Simulation summary

Cu2O, doped with 10^17.41 cm⁻³ Zn, grown at 1100 °C with anion share 1 and 10^0 bar of hydrogen, annealed at 490 °C by VASP (PBEsol with hybrid band edges) (remark: hydrogen from H2 or its compound with the anion, whichever gives it the lower chemical potential) → acceptor depth 0.145 eV